Relaxed structures from a DFT study of interstitial O at the threading screw (c-type) dislocation in AlN (P63mc)

They can include metastable forms and reference structures, such as a clean host or a free molecule. Learned potentials proposed many of the starting structures, and made any amorphous part.

The defect in the dipole's cell (Al336N336O, charge +1, net moment 1 μB), relaxed in r2SCAN:
673
Lattice="17.0646 -18.8737 2.4891 20.2065 18.8737 -2.4891 0 0 9.9566" pbc="T T T"
N 17.371 11.688 -1.355
N 26.645 11.673 -1.414
N 15.827 14.364 -1.382
N 20.456 11.699 -1.221
N 23.552 11.694 -1.24
N 18.903 14.417 -1.146
N 22.005 14.407 -1.075
Al 14.23 9.898 -1.031
Al 26.672 9.873 -0.86
Al 15.792 12.567 -0.865
Al 15.797 7.229 -0.822
Al 17.347 9.895 -0.777
N 20.444 17.116 -0.848
Al 25.11 7.19 -0.713
Al 20.449 9.895 -0.656
Al 23.558 9.891 -0.683
Al 18.896 12.595 -0.653
Al 25.12 12.577 -0.68
Al 18.893 7.198 -0.637
Al 22 7.197 -0.598
Al 22.007 12.589 -0.59
Al 17.332 15.29 -0.586
Al 17.34 4.508 -0.54
Al 23.554 4.502 -0.46
Al 20.442 4.503 -0.433
Al 20.452 15.284 -0.432
Al 18.894 1.812 -0.201
Al 21.997 1.809 -0.167
Al 25.12 1.806 -0.217
Al 28.27 1.769 -0.217
N 31.149 1.719 -0.149
N 4.918 4.516 -0.123
Al 17.314 -0.879 0.118
Al 20.433 -0.88 0.122
Al 1.803 0.887 0.051
Al 4.899 0.887 0.069
Al 32.818 0.852 0.129
Al 35.96 0.879 0.066
N 7.982 4.626 0.089
Al 14.12 -0.924 0.212
Al 23.544 -0.875 0.188
Al 7.94 0.932 0.239
N 9.332 2.083 0.167
N 32.809 4.477 0.176
N 28.184 -1.864 0.251
Al 26.626 -0.878 0.399
N 29.93 0.893 0.367
N 9.6 7.222 0.402
Al 15.769 -3.581 0.508
Al 6.458 3.602 0.468
N 11.156 9.912 0.548
N 11.068 -4.509 0.603
Al 25.087 -3.572 0.593
N 11.158 4.515 0.587
N 29.78 -4.492 0.663
Al 11.059 1.5 0.672
N 29.664 4.441 0.719
Al 12.667 -3.534 0.83
Al 7.982 6.359 0.804
N 12.708 7.216 0.76
Al 26.629 -6.286 0.916
Al 29.798 -1.093 0.863
Al 31.308 3.542 0.887
Al 9.448 3.779 0.876
N 28.185 7.175 0.913
N 14.258 9.91 0.87
Al 28.159 -3.618 0.994
N 31.428 -1.893 0.951
N 12.868 1.966 1.043
N 26.635 9.869 1.04
N 15.809 12.613 1.031
N 7.978 -4.493 1.053
N 14.277 4.559 1.104
N 15.813 7.217 1.079
N 17.359 9.908 1.122
Al 11.132 -6.292 1.183
N 9.56 -1.742 1.216
N 26.569 4.521 1.201
Al 11.117 6.313 1.167
N 25.066 7.2 1.182
N 20.447 9.901 1.244
N 23.537 9.901 1.217
N 18.905 12.616 1.246
N 25.094 12.594 1.223
Al 9.573 -9.002 1.329
Al 29.739 -6.286 1.264
N 4.901 -4.478 1.335
Al 29.773 6.257 1.304
N 18.895 7.189 1.263
N 21.985 7.19 1.303
Al 12.673 9.008 1.315
N 21.998 12.607 1.31
N 17.359 15.332 1.308
N 17.338 4.478 1.36
N 23.518 4.485 1.441
Al 9.565 -3.623 1.508
Al 31.302 -3.63 1.53
N 6.429 -1.776 1.515
N 34.383 -1.723 1.529
N 20.43 4.479 1.468
Al 28.223 8.975 1.485
Al 14.228 11.698 1.452
N 20.455 15.311 1.467
Al 8.018 -6.306 1.553
N 3.348 -1.767 1.642
N 15.762 1.75 1.596
Al 12.699 3.685 1.562
Al 14.233 6.35 1.578
Al 15.786 9.013 1.615
N 18.867 1.771 1.7
N 21.953 1.774 1.734
N 24.976 1.775 1.679
N 27.856 1.839 1.651
Al 26.634 6.327 1.689
Al 25.097 8.995 1.737
Al 26.654 11.65 1.669
Al 17.34 11.696 1.722
Al 15.782 14.396 1.672
Al 28.106 3.687 1.752
Al 17.328 6.302 1.822
Al 18.889 8.996 1.798
Al 21.994 8.997 1.844
Al 23.552 11.69 1.839
Al 6.47 -3.61 1.906
Al 15.765 3.609 1.928
Al 20.434 6.3 1.934
Al 23.538 6.306 1.901
Al 20.445 11.694 1.855
Al 18.889 14.392 1.929
N 17.304 -0.93 2.014
N 20.43 -0.922 2.024
N 1.799 0.93 1.952
N 4.902 0.933 1.974
N 35.947 0.942 1.961
Al 25.067 3.616 2.044
Al 22.003 14.383 2.002
Al 3.359 -3.598 2.053
N 14.095 -0.977 2.132
N 23.545 -0.924 2.094
N 7.944 0.941 2.103
N 32.74 1.03 2.05
Al 18.871 3.604 2.101
Al 21.972 3.607 2.138
Al 7.886 -0.886 2.211
Al 32.809 -0.887 2.152
Al 10.677 -0.727 2.195
Al 29.298 0.849 2.21
Al 14.127 0.948 2.199
Al 20.449 17.073 2.229
N 18.87 -14.371 2.307
N 18.875 -3.608 2.285
N 21.993 -3.605 2.319
Al 1.799 -0.905 2.338
Al 4.895 -0.908 2.315
N 26.628 -0.929 2.281
Al 35.956 -0.9 2.307
N 15.739 -14.378 2.388
N 15.754 -3.619 2.403
Al 17.305 0.911 2.359
Al 20.407 0.912 2.412
Al 23.474 0.917 2.442
Al 26.422 0.906 2.429
N 10.967 0.99 2.426
N 6.476 3.627 2.373
N 17.316 -11.687 2.501
N 20.431 -11.671 2.477
N 18.877 -8.985 2.522
N 17.321 -6.298 2.503
N 20.435 -6.288 2.459
N 25.105 -3.601 2.494
N 23.529 -11.63 2.603
N 15.766 -9.005 2.631
N 21.987 -8.965 2.562
N 23.552 -6.284 2.566
Al 3.358 1.787 2.647
N 14.195 -11.688 2.679
N 25.108 -8.969 2.746
N 14.208 -6.345 2.697
N 12.639 -3.686 2.736
Al 15.741 -1.768 2.744
Al 18.869 -1.78 2.694
Al 21.98 -1.78 2.733
N 29.703 -0.908 2.716
Al 34.415 1.788 2.714
N 9.554 3.701 2.735
N 8.028 6.335 2.704
Al 17.321 -15.292 2.839
Al 20.426 -15.29 2.832
N 26.664 -6.28 2.816
Al 6.437 1.79 2.759
N 31.318 3.727 2.756
N 12.638 -9.004 2.888
Al 20.43 -4.473 2.942
N 28.205 -3.59 2.888
Al 25.083 -1.777 2.886
Al 14.214 -15.3 2.999
Al 18.882 -12.592 3.017
N 11.064 -11.705 3.001
Al 17.329 -4.478 2.983
Al 23.534 -4.472 3.047
Al 9.493 1.853 3.035
Al 4.914 4.493 2.952
Al 15.778 -12.596 3.115
Al 21.977 -12.578 3.071
Al 17.338 -9.897 3.141
Al 20.433 -9.88 3.109
Al 18.885 -7.181 3.082
Al 21.981 -7.168 3.117
N 11.084 -6.31 3.084
N 11.159 6.287 3.068
Al 23.522 -9.855 3.228
N 9.533 -9.002 3.227
Al 15.792 -7.206 3.199
N 29.779 -6.259 3.165
Al 14.243 -4.542 3.185
Al 7.98 4.53 3.22
Al 32.921 4.558 3.228
N 29.744 6.295 3.204
N 12.709 8.984 3.216
Al 14.232 -9.895 3.321
Al 25.083 -7.173 3.297
Al 26.623 -4.479 3.319
Al 12.728 -1.962 3.322
Al 28.212 -1.765 3.26
Al 31.444 1.999 3.281
Al 12.671 -12.593 3.366
N 9.426 -3.729 3.378
N 31.322 -3.514 3.431
N 28.193 8.981 3.386
N 14.267 11.682 3.35
Al 26.636 -9.863 3.479
Al 12.679 -7.209 3.48
N 7.959 -6.336 3.454
N 12.669 3.526 3.461
N 14.248 6.279 3.473
Al 9.567 7.202 3.473
N 15.809 8.983 3.513
Al 11.121 -9.909 3.628
Al 28.19 -7.17 3.593
N 28.069 3.813 3.6
N 26.594 6.35 3.589
N 25.075 9.002 3.638
Al 11.123 9.897 3.627
N 17.37 11.682 3.619
N 26.636 11.666 3.571
N 15.845 14.373 3.56
Al 11.102 -4.518 3.668
Al 29.733 -4.475 3.745
Al 11.074 4.503 3.685
N 17.346 6.273 3.722
N 18.905 8.98 3.698
N 21.994 8.989 3.746
N 23.547 11.703 3.74
Al 9.568 -7.215 3.842
N 6.431 -3.578 3.816
N 10.966 -1.378 3.796
N 29.662 1.549 3.771
N 15.785 3.566 3.819
Al 29.777 4.52 3.794
N 20.441 6.277 3.834
N 23.53 6.284 3.803
N 20.456 11.696 3.757
N 18.912 14.403 3.832
Al 12.662 7.198 3.85
Al 14.227 9.889 3.949
N 22.009 14.409 3.904
N 3.342 -3.57 3.954
N 32.838 -0.807 4.044
N 18.883 3.576 4
N 21.979 3.576 4.038
N 25.072 3.588 3.954
Al 28.219 7.199 3.98
Al 31.191 -1.744 4.133
N 7.908 -0.868 4.06
N 14.123 0.867 4.115
Al 26.663 9.876 4.122
Al 15.795 12.571 4.1
N 20.461 17.112 4.131
Al 7.968 -4.597 4.168
Al 9.289 -2.057 4.199
N 1.798 -0.874 4.237
N 4.884 -0.874 4.215
N 35.965 -0.866 4.202
Al 14.194 4.492 4.157
Al 15.774 7.196 4.156
Al 17.339 9.886 4.199
N 17.308 0.878 4.252
N 20.425 0.884 4.312
N 23.52 0.887 4.344
N 26.555 0.89 4.286
Al 12.456 1.77 4.274
Al 27.961 2.075 4.268
Al 26.588 4.626 4.328
Al 18.88 7.193 4.339
Al 25.08 7.233 4.271
Al 20.443 9.894 4.322
Al 23.547 9.904 4.298
Al 18.897 12.586 4.325
Al 25.118 12.584 4.3
Al 4.902 -4.502 4.413
Al 17.309 4.498 4.436
Al 21.986 7.202 4.382
Al 22.004 12.592 4.39
Al 17.347 15.268 4.393
N 3.392 1.816 4.548
Al 20.425 4.503 4.544
Al 23.527 4.512 4.515
Al 20.457 15.281 4.546
N 15.81 -1.823 4.64
N 18.902 -1.806 4.594
N 22.023 -1.801 4.635
Al 34.376 -1.791 4.584
Al 15.703 1.805 4.615
N 34.504 1.842 4.602
N 17.319 -15.254 4.738
N 20.432 -15.256 4.733
Al 3.35 -1.805 4.726
Al 6.435 -1.807 4.65
N 6.525 1.814 4.661
N 20.452 -4.489 4.843
N 25.181 -1.789 4.791
Al 18.856 1.811 4.771
Al 21.966 1.816 4.822
Al 25.053 1.833 4.813
N 14.206 -15.238 4.889
N 18.885 -12.571 4.917
N 17.338 -4.503 4.883
N 23.578 -4.482 4.95
N 9.707 1.862 4.893
N 4.947 4.508 4.856
N 15.77 -12.567 5.014
N 21.993 -12.561 4.972
N 17.336 -9.89 5.04
N 20.444 -9.874 5.01
N 18.892 -7.187 4.982
N 22.005 -7.173 5.019
Al 1.837 0.888 5.031
Al 36.03 0.887 5.042
Al 17.321 -17.085 5.133
N 23.551 -9.86 5.128
N 15.794 -7.224 5.097
N 14.27 -4.616 5.081
Al 17.349 -0.88 5.086
Al 20.448 -0.88 5.101
Al 4.944 0.884 5.059
N 31.702 2.152 5.091
N 8.063 4.523 5.111
N 32.948 4.65 5.121
N 14.217 -9.872 5.218
N 25.12 -7.179 5.197
N 26.696 -4.483 5.216
N 12.914 -2.076 5.157
N 28.425 -1.741 5.227
Al 14.306 -0.927 5.236
Al 23.565 -0.873 5.17
Al 8.136 0.926 5.169
Al 33.023 0.932 5.186
N 12.664 -12.524 5.253
Al 18.884 -14.389 5.385
N 26.67 -9.875 5.378
N 12.652 -7.209 5.383
Al 18.893 -3.574 5.364
Al 21.997 -3.571 5.399
Al 26.722 -0.848 5.355
N 9.613 7.206 5.37
Al 15.789 -14.385 5.469
N 11.094 -9.893 5.528
N 28.231 -7.187 5.493
Al 20.44 -6.27 5.538
Al 15.794 -3.595 5.469
Al 30.013 1.577 5.507
Al 6.485 3.585 5.463
N 11.156 9.893 5.526
Al 17.343 -11.69 5.579
Al 20.434 -11.68 5.555
Al 18.89 -8.98 5.599
Al 21.983 -8.966 5.642
Al 17.345 -6.283 5.577
Al 23.543 -6.267 5.645
N 11.089 -4.507 5.568
N 29.804 -4.501 5.64
Al 25.105 -3.564 5.579
N 11.181 4.508 5.579
Al 23.52 -11.659 5.69
Al 15.803 -8.998 5.711
N 9.539 -7.207 5.743
Al 11.183 -1.5 5.651
N 29.785 4.474 5.693
N 12.706 7.199 5.747
Al 14.248 -11.665 5.753
Al 25.086 -8.972 5.823
Al 14.27 -6.349 5.789
Al 9.584 3.532 5.799
Al 8.023 6.301 5.775
N 14.26 9.888 5.848
Al 26.643 -6.277 5.891
Al 12.799 -3.773 5.865
Al 28.207 -3.574 5.934
Al 31.517 3.79 5.922
N 28.199 7.183 5.884
Al 12.683 -8.996 5.965
N 9.374 -1.962 6.013
N 14.267 4.49 6.04
N 26.649 9.888 6.023
N 15.836 12.557 6.001
Al 11.134 -11.678 6.085
Al 11.131 -6.305 6.148
N 7.966 -4.554 6.073
N 31.367 -1.805 6.056
N 15.809 7.193 6.052
N 17.366 9.884 6.098
Al 29.742 -6.291 6.248
N 12.683 1.739 6.21
N 28.171 1.869 6.169
N 26.641 4.51 6.229
Al 11.115 6.29 6.157
N 18.901 7.182 6.241
N 25.089 7.195 6.173
N 20.453 9.896 6.223
N 23.547 9.901 6.198
N 18.914 12.603 6.227
N 25.106 12.604 6.199
Al 9.576 -8.996 6.305
N 4.901 -4.47 6.313
N 17.344 4.479 6.339
Al 29.793 6.282 6.273
N 21.996 7.185 6.283
Al 12.674 8.993 6.295
N 22.007 12.607 6.29
N 17.371 15.301 6.3
N 20.447 4.475 6.446
N 23.55 4.47 6.417
Al 14.237 11.674 6.425
N 20.465 15.308 6.445
Al 9.544 -3.681 6.535
Al 31.324 -3.639 6.476
N 34.433 -1.77 6.483
N 6.478 -1.745 6.547
Al 29.793 -1.025 6.528
N 15.817 1.778 6.519
Al 12.68 3.621 6.495
Al 14.228 6.304 6.532
Al 28.232 8.984 6.461
Al 8.012 -6.342 6.556
N 3.366 -1.763 6.628
Al 15.787 8.993 6.589
Al 26.678 11.681 6.647
N 18.898 1.774 6.673
N 22.01 1.773 6.72
N 25.152 1.756 6.707
Al 28.224 3.634 6.685
Al 26.668 6.325 6.689
Al 25.111 9 6.719
Al 17.357 11.666 6.701
Al 15.827 14.308 6.673
Al 17.333 6.299 6.801
Al 18.897 8.986 6.777
Al 22.003 8.994 6.823
Al 20.455 11.689 6.835
Al 23.565 11.693 6.817
Al 6.476 -3.603 6.886
N 1.829 0.93 6.932
N 35.999 0.934 6.946
Al 15.775 3.613 6.906
Al 20.443 6.296 6.913
Al 23.553 6.298 6.879
Al 18.906 14.381 6.91
N 17.354 -17.052 7.031
Al 3.363 -3.594 7.036
N 17.35 -0.928 6.992
N 20.46 -0.919 7.002
N 30.09 0.711 7.047
N 4.949 0.935 6.954
N 32.961 0.916 7.047
Al 25.113 3.612 7.036
Al 22.016 14.385 6.98
N 14.301 -0.942 7.102
N 23.587 -0.922 7.065
Al 32.899 -0.923 7.102
N 8.156 0.981 7.089
Al 18.884 3.605 7.077
Al 21.996 3.606 7.122
Al 8.111 -0.942 7.158
Al 11.58 0.71 7.189
Al 14.365 0.886 7.213
Al 20.458 17.073 7.207
N 18.894 -14.367 7.285
N 18.892 -3.606 7.265
N 22.006 -3.601 7.298
Al 1.815 -0.905 7.318
Al 4.932 -0.905 7.299
N 26.776 -0.935 7.26
Al 35.974 -0.908 7.282
Al 17.351 0.914 7.334
N 15.788 -14.354 7.367
N 20.443 -6.288 7.438
N 15.777 -3.621 7.376
N 11.271 -1.006 7.418
Al 20.446 0.915 7.389
Al 23.568 0.918 7.416
Al 26.776 0.971 7.384
N 6.499 3.625 7.359
N 17.335 -11.676 7.479
N 20.446 -11.674 7.456
N 18.887 -8.983 7.501
N 21.997 -8.974 7.542
N 17.332 -6.297 7.479
N 23.558 -6.284 7.545
N 25.123 -3.594 7.475
N 23.554 -11.664 7.587
N 15.782 -8.986 7.611
Al 3.385 1.787 7.623
N 14.236 -11.632 7.654
N 25.11 -8.983 7.722
N 14.226 -6.328 7.69
N 12.695 -3.701 7.725
Al 18.899 -1.777 7.677
Al 22.008 -1.773 7.71
Al 6.51 1.774 7.695
Al 34.466 1.774 7.716
N 9.612 3.687 7.704
N 8.041 6.347 7.667
Al 17.35 -15.287 7.819
Al 20.448 -15.29 7.811
N 26.659 -6.313 7.787
N 28.204 -3.68 7.827
Al 15.813 -1.784 7.765
Al 25.131 -1.753 7.838
N 31.345 3.586 7.786
N 12.647 -8.986 7.867
Al 20.442 -4.472 7.921
Al 31.377 1.716 7.9
Al 4.925 4.487 7.934
Al 14.262 -15.268 7.955
Al 18.894 -12.59 7.997
N 11.093 -11.671 7.991
N 11.089 -6.283 8.05
Al 17.344 -4.481 7.959
Al 23.543 -4.467 8.024
Al 12.755 -1.855 8.032
Al 15.797 -12.578 8.09
Al 21.99 -12.587 8.053
Al 17.346 -9.889 8.121
Al 20.44 -9.882 8.088
Al 18.892 -7.18 8.06
Al 21.987 -7.172 8.095
N 29.777 -6.304 8.147
Al 8.008 4.545 8.149
N 11.163 6.31 8.059
Al 23.532 -9.877 8.206
N 9.54 -8.98 8.207
Al 15.805 -7.196 8.186
Al 14.272 -4.524 8.212
Al 32.916 4.48 8.245
N 29.736 6.221 8.178
N 12.71 8.998 8.194
Al 14.249 -9.864 8.304
Al 25.079 -7.19 8.275
Al 26.614 -4.523 8.286
O 29.841 -1.499 8.273
Al 9.524 1.964 8.291
N 14.265 11.688 8.326
Al 12.729 -12.51 8.358
N 31.406 -3.717 8.364
N 9.576 -3.528 8.434
Al 28.12 -1.939 8.371
N 12.822 3.728 8.364
N 14.288 6.335 8.433
N 28.198 8.956 8.363
Al 26.636 -9.882 8.456
Al 12.684 -7.193 8.455
N 7.998 -6.278 8.451
Al 9.568 7.209 8.456
N 15.819 9.003 8.489
Al 11.128 -9.885 8.611
Al 28.185 -7.193 8.575
N 28.195 3.428 8.596
Al 11.146 4.521 8.646
N 26.647 6.256 8.581
N 25.095 8.976 8.616
Al 11.122 9.9 8.605
Al 11.172 -4.5 8.666
Al 29.749 -4.525 8.715
N 17.359 6.283 8.703
N 18.91 8.983 8.678
N 22.001 8.985 8.723
Al 9.585 -7.194 8.833
N 6.46 -3.562 8.777
N 11.284 1.373 8.78
N 15.816 3.579 8.815
Al 29.791 4.432 8.776
N 20.452 6.277 8.813
N 23.544 6.271 8.776
Al 12.679 7.215 8.816
N 3.359 -3.569 8.935
N 25.089 3.56 8.924
N 32.887 -0.891 8.973
N 18.904 3.576 8.976
N 21.997 3.575 9.019
Al 28.233 7.17 8.972
Al 8.047 -4.489 9.127
Al 31.433 -2.017 9.064
N 8.117 -0.863 9.073
N 14.343 0.868 9.059
Al 9.779 -1.768 9.232
N 1.81 -0.876 9.217
N 4.934 -0.873 9.192
N 35.968 -0.875 9.182
N 17.365 0.879 9.233
Al 12.959 2.058 9.188
Al 14.276 4.6 9.157
N 20.451 0.882 9.286
N 23.557 0.875 9.304
N 26.716 0.863 9.291
Al 26.678 4.477 9.274
Al 4.931 -4.49 9.388
N 3.353 1.816 9.522
Al 6.535 -1.8 9.568
N 18.877 -1.805 9.577
N 22.005 -1.802 9.611
Al 34.399 -1.809 9.578
N 6.441 1.831 9.59
N 34.359 1.803 9.618
N 17.331 -15.256 9.72
N 20.445 -15.255 9.711
Al 3.378 -1.802 9.697
N 15.734 -1.809 9.667
N 25.131 -1.8 9.74
Al 15.811 1.811 9.657
N 20.44 -4.488 9.822
N 14.218 -15.261 9.86
N 18.885 -12.569 9.897
N 17.314 -4.496 9.862
N 23.563 -4.487 9.925
N 12.553 -1.861 9.89
N 15.768 -12.571 9.992
N 21.997 -12.565 9.953
N 17.327 -9.884 10.021
N 20.44 -9.874 9.989
N 18.881 -7.184 9.962
N 21.998 -7.174 9.996
Al 17.344 -17.088 10.115
N 23.549 -9.861 10.104
N 15.767 -7.2 10.084
N 14.192 -4.521 10.103
N 14.207 -9.884 10.204
N 25.11 -7.186 10.175
N 26.668 -4.512 10.19
N 12.658 -12.581 10.259
Al 18.878 -3.574 10.342
Al 15.787 -14.391 10.44
Al 18.89 -14.389 10.363
N 26.668 -9.873 10.357
N 12.636 -7.207 10.354
Al 21.986 -3.572 10.376
Al 20.435 -11.681 10.533
N 11.088 -9.913 10.51
N 28.223 -7.187 10.475
Al 20.433 -6.27 10.516
Al 17.338 -11.689 10.557
Al 18.885 -8.979 10.579
Al 21.98 -8.966 10.618
Al 17.332 -6.277 10.56
Al 23.535 -6.269 10.622
Al 14.24 -11.684 10.74
Al 23.525 -11.66 10.66
Al 15.788 -8.989 10.692
N 9.541 -7.207 10.73
Al 25.082 -8.974 10.801
Al 14.228 -6.3 10.762
Al 12.674 -8.997 10.944
Al 11.121 -11.71 11.06
N 17.3 -17.062 12.015
